Within r2SCAN, Sn solute at the Σ5(210)[001] STGB in bcc Mo (area per solute atom of 0.89 nm²) (remark: only its sign was checked against measurements) is found to have a Rice-Wang ΔW_sep per solute, most favorable free-surface site on either side of the fracture (< 0 embrittling) of -2.04 eV and a work of separation with solute minus that without, per area (solute at the most stable site of either fracture surface) of -0.37 J/m^2. Within r2SCAN-D4//ωB97X-D3(BJ), the gas-phase dissociative ionization e⁻ + TaCl4(dmae) → TaCl4⁺ + dmae + 2 e⁻ (dmae: 2-dimethylaminoethoxo) (remark: not checked against measurements) is found to have a reaction threshold energy from thermochemistry at 0 K of 11.66 eV. Within LDA, Ga-doped polar orthorhombic ZrO₂ (Pca2₁) with Ga on 6.25% of cation sites and charge-compensating vacancies on 1.56% of O sites (zero stress, one Zr₃₀Ga₂O₆₃ special quasirandom structure (SQS)) (remark: not checked against measurements) is found to have an a of 5.197 Å, a b-axis lattice parameter of 5.007 Å and a cell length c of 5.029 Å. Within r2SCAN+rVV10, Mg-doped m-HfO₂ (P21/c), 6.25 cat% Mg, with 3.12% compensating O vacancies (zero stress, one Hf₃₀Mg₂O₆₂ special quasirandom structure (SQS)) is found to have a CN_eff(Mg) of 5.7, an average bond length l_av of Mg of 2.104 Å, a CN_eff(Hf) of 6.6, an average bond length l_av of Hf of 2.119 Å, a CN_eff(O) of 3.4 and an average bond length l_av of O of 2.120 Å. Within DD-PBE0 on HSE06 geometries, Ge on N's site in wurtzite AlN in P63mc (charge 0, spin 1/2, about C1 symmetry, nucleus: Ge with 4 Al at 2.24 to 2.28 Å, part of the defect and with the most spin) is found to have a C_Q(⁷³Ge) of -134 MHz and a local spin population from Voronoi analysis of 0.454 electrons. Within harmonic transition-state theory on rev-vdW-DF2, the surface reaction MoNF₃(ads) → MoNF₂(ads) + F(ads) on the Mo/N-terminated (001) plane of β-Mo₂N (remark: this method missed its lab check on barriers) is found to have a 200 °C forward rate constant, log10(k/s⁻¹) of 4.7, a 300 °C forward rate constant, log10(k/s⁻¹) of 6.1, a 400 °C forward rate constant, log10(k/s⁻¹) of 7.2 and a log10(k_rev/s⁻¹) at 300 °C, per site at unit coverages of 9.9. Within transition-state theory on optB88-vdW//r2SCAN+rVV10 (no better than guessing on published processes), the initial uptake of tricarbonyl(trimethylenemethane)ruthenium after the inhibitor acetylacetone (enol) (100 Pa; a full layer wherever it stays) on natively oxidized Cu (modeled by Cu₂O(100), 5.6 μ-OH/nm²) vs amorphous SiO₂ (4.1 OH/nm²) (P_prec = 10 Pa) (remark: r2SCAN+rVV10 missed its lab check on sticking probabilities; first steps on ideal surfaces, not a film's selectivity; one patch of a glass that a learned potential made; the limits are for a further step that takes 1 s or no time; the reference surface relaxed to a lower form; the slab has a lower form; this approach missed its lab check on selectivity; uptake on oxidised Cu is rough) is found to have a lower-bound log₁₀ uptake-rate ratio, oxidised Cu/SiO₂, at 250 °C of -16.7, a lower-bound log₁₀ uptake-rate ratio, oxidised Cu/SiO₂, at 350 °C of -13.9, an upper estimate of the log10 relative uptake rate, surface-oxidized Cu versus SiO₂, at 250 °C of -14.4 and an upper estimate of the log10 relative uptake rate, surface-oxidized Cu versus SiO₂, at 350 °C of -10.0. Ru(C5H5)2 adsorbed on the clean W(110) surface (undissociated, 0.88 molecules/nm²) was studied in r2SCAN+rVV10 (remark: this method missed its lab check; partly dissociated, with a bond stretched by over 18%), where its ΔE_ads (negative means binding) equals -3.02 eV. gaseous RuF2Cl (name: chlorodifluororuthenium) was studied in ωB97M-V//ωB97X-D3(BJ) (remark: not checked against measurements; a ground state's spin is unsure), where its ionization energy (adiabatic) equals 10.46 eV. interstitial H in a stack of orthorhombic Hf0.5Zr0.5O2 between W(001) electrodes with 6.0 more O per nm² (in the terminating plane of the electrode at interface 1, density 7.5×10¹³ cm⁻²) was studied in LAK (remark: one site in one model), where its Q_Bader(H) equals -0.52 e. The band of the Si-C stretch of CH bonded to C and Si (mixed with the motion of the slab's own bonds; 2 modes per cell) at the reacting site after the step C2H2(g) → C2H2* (at the two atoms of one dimer (bare Si and bare Si)) on otherwise H-covered 3C-SiC(001)-2×1 (supercell cross-section 1.5 nm²) was studied in rev-vdW-DF2 (remark: not checked against measurements; the product may have lower forms; less sure, as it couples to atoms that were held), where its integrated IR absorption intensity per cell, polarised along the surface normal equals 8.5 km/mol. an isolated B⁰–La⁰ atom pair (collision treated classically, repulsive wall only, lowest state found, as a function of relative translational energy) was studied in scalar-relativistic MP2 (remark: not checked against measurements), where its diffusion cross section at 100 eV equals 2.86 Å² and its diffusion cross section at 300 eV equals 1.58 Å². interstitial O in a non-crystalline In-Ga-Zn mixed oxide (In:Ga:Zn = 3:2:1 by moles of metal) (site that at defect charge 0 hosts a peroxo group, with two O–In bonds of 2.12 and 2.18 Å from one O and two of 2.19 and 2.25 Å from the other) was studied in r2SCAN (remark: a learned potential made the glass; not checked against measurements, and a related check on crystals missed; the RPA puts such levels lower in energy; one site in one model), where its E_CBM - E(0/2-) equals 0.46 eV. Within HSE06+D3(BJ)//r2SCAN+rVV10, a 2-atom Ag cluster on bare MgO(100) (unreacted with the surface) (remark: the same calculation in r2SCAN+rVV10 missed its lab check) is found to have an energy of the heaped or upright form less the flat-lying form of -0.04 eV. Within r2SCAN+rVV10, a top La atom (originally bonded to 9 F) carrying 1 CH3CN on LaF₃ (0001) (1.33 nm^2 surface supercell) is found to have a net Bader charge on the La atom of 2.40 e, a total net charge on the ligands (Bader) of 0.04 e, an outward displacement of the La atom of 0.10 Å, a shortest lanthanum–surface bond length of 2.40 Å and a number of remaining La–surface bonds of 9. A surface Ir atom (bonded to H and 9 Ir; 1.2 Å below the adsorbate-free surface's top heavy atom) beside reacted pyridine (split into C5H4N (on Ir and O) and H (on Ir)) on Ir(111) with one fcc-bound O atom per four top-layer Ir atoms (2×2 periodicity) (adsorption density 0.98 nm⁻²) was studied in r2SCAN on r2SCAN+rVV10 geometries (remark: other products may be lower), where its Bader atomic charge q(Ir) in the electronic ground state equals 0.01 e and its q_Bader(Ir) with the core hole (hole charge included) equals -0.19 e. Within r2SCAN, an O-site vacancy next to an O-site vacancy in monoclinic Ga₂O₃ (3-fold Ga-coordinated O site (mean distance 1.87 Å) and 3-fold Ga-coordinated O site (mean distance 1.87 Å), total magnetic moment 1 μB for q = +1 and 0 μB for q = 0, metastable configuration for q = +1) (remark: one charge is never the lowest (negative U); the host also self-traps holes; such barriers missed their lab check, and real ones can be far lower) is found to have a hole capture barrier E_b (classical, CCD, initial charge state q = 0) of 0.01 eV and a ΔE_b for h⁺ capture (Marcus), initial charge state 0 of 0.00 eV. Mg in place of one Si atom 0.6 Å below the Co/Si-terminated CoSi(100) surface was studied in RPBE on rescaled rev-vdW-DF2 geometries (remark: the same calculation in rev-vdW-DF2 missed its lab check on pure metals; the clean slab may be magnetic), where its substitution energy of Mg for Si relative to bulk Mg and bulk Si equals 1.00 eV. Within r2SCAN on r2SCAN+rVV10 geometries, a C atom (in C6H7; bonded to H and 2 C; one of 4 alike) of reacted Pt(MeCp)Me3 (split into C8H13Pt (on Si) and CH3 (on Si)) on pristine p(2×2)-reconstructed Si(100) with buckled dimers (adsorption density 0.85 nm⁻²) (remark: other products may be lower) is found to have a Bader atomic charge q(C) in the electronic ground state of -0.17 e and a highest minus lowest initial-state C 1s core-level shift (CLS) among like atoms of 0.57 eV. CH3CNCH3 adsorbed on Al/Sc-terminated Al3Sc(111) was studied in rev-vdW-DF2, where its q_Bader(ads) equals -1.37 e, its work function change upon adsorption at one adsorbate per 1.16 nm² equals -0.59 eV and its highest unscaled harmonic adsorbate frequency ω_max equals 3002 cm-1. Within r2SCAN, an In atom (bonded to 5 O; 3.77 Å from the defect) at an O vacancy (charge +2; the missing O was bonded to 1 Ga and 2 Zn; nearest metals Zn at 1.9 Å, Zn at 2.1 Å, Ga at 2.6 Å, Ga at 3.1 Å and Zn at 3.2 Å) in amorphous In-Ga-Zn oxide (In:Ga:Zn = 1:1:2) (remark: not checked against measurements; a learned potential made the glass; without the cell's charged background, about 0.2 eV higher per unit of positive charge; with the core hole its sign may differ) is found to have an initial-state In 1s binding energy relative to the average for indium in the defect-free film of 0.36 eV and a defect-induced initial-state shift in the In 1s binding energy of the same atom of 0.40 eV. A Zn atom (bonded to 5 O; 3.67 Å from the defect) at interstitial H (charge +1; as a hydroxyl; nearest metals In at 2.6 Å, Zn at 2.6 Å, In at 2.7 Å, In at 2.9 Å and In at 3.0 Å) in amorphous In-Zn oxide (In:Zn = 1:1) was studied in HSE06 on r2SCAN geometries (remark: such values missed their lab check; a learned potential made the glass; includes a lasting rearrangement of the glass), where its QCC C_Q for Zn-67 equals -26.9 MHz. Within r2SCAN+rVV10, Hf(MeCp)2Me(OMe) adsorbed on β-Si3N4(0001) with 6.0 NH2 and 6.0 NH per nm² (undissociated, 0.67 molecules/nm²) is found to have a total Bader charge summed over the adsorbate atoms, net of nuclear charge of -0.01 e and a vacuum level shift ΔE_vac due to adsorption of 0.40 eV. Within rev-vdW-DF2 on r2SCAN+rVV10 geometries, the reaction P-O + NH3 → P-NH2 + H-O of one molecule with one P-O bond in phosphorus-doped oxide (PSG) with 1 P per 8 Si (Si₃₂P₄O₇₄ cell) (one bond selected for low product energy, r = 1.58 Å, CN(attacked P) = 4 O, CN(leaving O) = 1 P + 1 Si, angle at the leaving atom 147°) (remark: barely checked against measurements; the glass is a bond-switching model; probably about 0.2 eV too low, to judge by coupled cluster on molecules; the highest of 2 saddles; the H passes by way of another atom; a higher saddle may lie on the way) is found to have a TS energy (relative to the isolated molecule and bare glass) of 1.09 eV. one In atom on a substrate-free 1T-HfS₂ single layer with an isolated S vacancy in the upper atomic plane of S was studied in HSE06+rVV10 on r2SCAN+rVV10 geometries (remark: not checked against measurements), where its top-to-bottom penetration barrier (E_b) from the as-landed adsorbed state equals 3.95 eV and its ΔE‡ for upward passage through the sheet, relative to the landing site on the lower face equals 3.35 eV. Within ωB97M-V//ωB97X-D3(BJ), the reaction GeH₂I(g) + e⁻ → GeH₂⁺(g, loosely bound complex) + I⁻(g) + e⁻ (remark: not checked against measurements) is found to have a reaction threshold energy from thermochemistry at 0 K of 7.51 eV. Within HSE06 ΔSCF on r2SCAN geometries, an In antisite on the Zn site in InGaZnO₄ in #10 (Ga and Zn ordered in rows, charge +1, atom: O with 4 In at 2.06 to 2.19 Å, 2.1 Å from the defect) (remark: such values missed their lab check) is found to have an O 1s binding energy shift with respect to the corresponding site in the pristine bulk of 0.71 eV and an O 1s BE shift referenced to the mean over O sites in the pristine host of 0.47 eV. the P-4m2 phase of Si₃Ge with boron substituted for 6.25% of its germanium atoms (7.5×10²⁰ dopants per cm³) (ordered alloy, neutral dopants in a periodic supercell, undoped r2SCAN lattice parameters, without SOC) was studied in HSE06 on r2SCAN geometries (remark: this method missed its lab check), where its theoretical band gap change of the undoped host at the same hole concentration in a jellium background equals -0.022 eV, its m*_opt (undoped host + jellium, same hole concentration) equals 0.343 mₑ and its bare plasma energy of the undoped host with the same number of holes in jellium equals 1.74 eV. An Al atom (bonded to 4 O at 1.72 to 1.88 Å; 3.9 Å from the defect's centre; 4.7 Å into the amorphous Al2O3 from the interface) at interstitial H (charge +1; 5.1 Å into the amorphous Al2O3 from the interface) in a stack of amorphous Al₂O₃ film on amorphous SiO₂ was studied in r2SCAN ΔSCF on HSE06 geometries (remark: atoms' shifts narrowly missed their lab check; one small model of the interface; includes a wider rearrangement of the stack; the frozen core made Al's shifts 12% off in test molecules), where its Al 2p XPS peak shift toward higher binding energy from the average position inside the amorphous Al₂O₃ before the defect is introduced equals 0.65 eV. A Hf atom (bonded to 6 O at 1.98 to 2.21 Å; 2.1 Å from the defect's centre; 5.4 Å into the amorphous HfO2 from the electrode's outer plane) at an O vacancy (4.2 Å into the amorphous HfO2 from the electrode's outer plane) in a stack of amorphous HfO2 between TiN(001) electrodes with 5.2 more O per nm² was studied in PBEsol ΔSCF on r2SCAN geometries (remark: atoms' shifts narrowly missed their lab check; one small model of the interface; the stack has a lower, rebuilt form; includes a wider rearrangement of the stack; the oxide's binding energies are probably too high), where its Hf 4f binding energy relative to gas-phase HfF₄ (solid referenced to the Fermi level, gas to the vacuum level) equals -8.91 eV. SiH3N(C(CH3)(NCH(CH3)2))(CH(CH3)2) adsorbed on Si-terminated CoSi2(111) was studied in rev-vdW-DF2 (remark: this method missed its lab check), where its binding energy to the surface (negative if bound) equals -0.98 eV and its formation energy with CH₄(g), NH₃(g), SiH₄(g) and H₂(g) as reference species equals 5.49 eV. Within LAK on r2SCAN geometries, an O atom (bonded to 3 In; to 3 In and 1 Zn without the defect; 2.29 Å from the defect) at an O vacancy holding two H (charge +2; as one H on metal and a hydroxyl; the missing O was bonded to 2 In and 1 Ga; nearest metals Ga at 1.8 Å, In at 2.2 Å, In at 2.4 Å, Ga at 3.4 Å and Zn at 3.5 Å) in amorphous indium gallium zinc oxide with an atomic ratio of In:Ga:Zn = 3:1:2 (remark: such values missed their lab check; a learned potential made the glass) is found to have a ¹⁷O quadrupole coupling C_Q (eQV_zz/h) of 4.80 MHz.